formula; case; functional; remark; principal ¹⁴N hyperfine value (smallest in size) [MHz]; principal ¹⁴N hyperfine value (middle in size) [MHz]; principal ¹⁴N hyperfine value (largest in size) [MHz]; core-polarization part of the isotropic ¹⁴N hyperfine coupling [MHz]
GaN; scandium–zinc complex (Sc_Ga–Zn_Ga), charge 0, spin 1/2, about Cs symmetry, nucleus: N with 3 Ga at 1.95 Å and 1 Zn at 2.22 Å, with the most spin; HSE06; -; -5.12; -5.13; 77.7; -28.2
AlN; gallium–germanium complex (Ga_Al–Ge_Al), charge 0, spin 1/2, about Cs symmetry, nucleus: N with 3 Al at 1.86 to 1.90 Å and 1 Ge at 1.97 Å, 1.97 Å from the atom with the most spin, mean of 2 alike; HSE06; this charge is never the stable one; 72.8; 72.9; 91.7; -5.00